{"compound": "cubic YSn₃As₄", "space_group": "No. 221", "method": "r2SCAN", "formation energy per atom [eV/atom]": -0.42}
{"compound": "trigonal Sc₂MoO₆", "space_group": "No. 162", "method": "r2SCAN+rVV10", "formation energy per atom [eV/atom]": -3.01}
{"compound": "orthorhombic Na₂PtSe₂", "space_group": "No. 36", "method": "r2SCAN+rVV10", "formation energy per atom [eV/atom]": -0.94}
{"compound": "trigonal Tl₅O₂", "space_group": "No. 164", "method": "vdW-DF3-opt2", "formation energy per atom [eV/atom]": -0.54}
{"compound": "hexagonal LaAuCd", "space_group": "No. 189", "method": "r2SCAN+rVV10", "formation energy per atom [eV/atom]": -0.72}
{"compound": "hexagonal HfPd₅", "space_group": "No. 189", "method": "r2SCAN", "formation energy per atom [eV/atom]": -0.60}
{"compound": "chalcopyrite MgSiN2", "space_group": "I-42d", "method": "HSE06", "formation energy per atom [eV/atom]": -1.22}
{"compound": "monoclinic LuScW₂N₆", "space_group": "No. 8", "method": "r2SCAN+rVV10", "formation energy per atom [eV/atom]": -1.20}
{"compound": "tetragonal LaB₂C₂", "space_group": "No. 127", "method": "r2SCAN", "formation energy per atom [eV/atom]": -0.52}
{"compound": "cubic BaGe₂Se₅", "space_group": "No. 227", "method": "r2SCAN+rVV10", "formation energy per atom [eV/atom]": -0.86}
{"compound": "monoclinic LaBO₃", "method": "r2SCAN", "formation energy per atom [eV/atom]": -3.33}
{"compound": "RbHIBr", "space_group": "R3m", "method": "r2SCAN+rVV10", "formation energy per atom [eV/atom]": -0.94}
{"compound": "Ni6Be2H3", "space_group": "P4/mmm", "method": "r2SCAN", "formation energy per atom [eV/atom]": -0.17}
{"compound": "orthorhombic Li₃O(NO₂)", "space_group": "No. 38", "method": "r2SCAN", "formation energy per atom [eV/atom]": -1.27}
{"compound": "orthorhombic BaVO₃F", "space_group": "No. 62", "method": "r2SCAN", "formation energy per atom [eV/atom]": -3.13}
{"compound": "triclinic (H₃O)LiSO₄", "space_group": "No. 1", "method": "r2SCAN", "formation energy per atom [eV/atom]": -1.45}
{"compound": "tetragonal MgAu₂F₁₂", "space_group": "No. 115", "method": "r2SCAN+rVV10", "formation energy per atom [eV/atom]": -1.47}
{"compound": "monoclinic GaAlI₂Cl₂", "space_group": "No. 5", "method": "r2SCAN+D4", "formation energy per atom [eV/atom]": -1.05}
{"compound": "tetragonal Li₄PdH₄", "space_group": "No. 139", "method": "r2SCAN", "formation energy per atom [eV/atom]": -0.46}
{"compound": "Na2SnSe3", "space_group": "Aea2", "method": "r2SCAN", "formation energy per atom [eV/atom]": -0.93}
{"compound": "monoclinic VO₂F", "space_group": "No. 9", "method": "r2SCAN+rVV10", "formation energy per atom [eV/atom]": -2.62}
{"compound": "CsK2As7P4", "space_group": "P-1", "method": "r2SCAN+rVV10", "formation energy per atom [eV/atom]": -0.32}
{"compound": "orthorhombic Nb₂W₃C₃N₂", "space_group": "No. 38", "method": "r2SCAN", "formation energy per atom [eV/atom]": -0.61}
{"compound": "orthorhombic NbMo₂ReTe₈", "space_group": "No. 25", "method": "rev-vdW-DF2", "formation energy per atom [eV/atom]": -0.25}
{"compound": "triclinic Sr₂BiCoO₆", "space_group": "No. 2", "method": "r2SCAN+U", "formation energy per atom [eV/atom]": -2.01}
{"compound": "cubic La₆Pb₂HO", "space_group": "No. 225", "method": "PBEsol", "formation energy per atom [eV/atom]": -0.98}
{"compound": "monoclinic MoO₃", "space_group": "No. 4", "method": "r2SCAN+rVV10", "formation energy per atom [eV/atom]": -2.08, "experiment": "MoO3 (orthorhombic MoO3 type, Pnma): formation enthalpy = -180.3 kcal/mol (298 K)"}
{"compound": "orthorhombic RbBi₂F₇", "space_group": "No. 35", "method": "r2SCAN", "formation energy per atom [eV/atom]": -2.69}
{"compound": "rhombohedral In₃GaSb₂Se₄", "space_group": "No. 160", "method": "r2SCAN+rVV10", "formation energy per atom [eV/atom]": -0.49}
{"compound": "tetragonal LaZnGaO₄", "space_group": "No. 82", "method": "r2SCAN", "formation energy per atom [eV/atom]": -2.45}
{"compound": "cubic BaHF", "space_group": "No. 216", "method": "r2SCAN", "formation energy per atom [eV/atom]": -2.39}
{"compound": "Zn3TeO6", "space_group": "R3", "method": "r2SCAN", "formation energy per atom [eV/atom]": -1.44}